Calculated properties

r2SCAN+rVV10 predicts that RbAuI2Br (space group C2/m) has an E_hull of 0.0 meV atom⁻¹, a cohesive energy (E_coh) of 2.63 eV atom⁻¹, a D_calc of 5.54 g/cc and a SOC-corrected formation energy of -0.812 eV atom⁻¹.